With DFT (r2SCAN), we obtain for substitutional Ta on the Si site at the Si-core 90° Shockley partial in the basal plane of hexagonal SiC [P6_3mc, #186] (4H polytype, Burgers vector 1/3⟨1-100⟩, line along ⟨11-20⟩, glide plane (0001), core structure: glide set, with the double-period reconstruction, one defect per 12.3 Å of line) a nearest-neighbor distance of Ta at the dislocation core, charge state +1 of 2.04 Å, a Löwdin atomic charge of Ta at the dislocation core (defect charge state +1) of 1.28 e, a separation between the most favourable binding site and the centre of the dislocation core in charge state +1 of 2.0 Å and an excess Voronoi cell volume in the defect-free core at its preferred segregation site (charge state +1) of 8.1 %.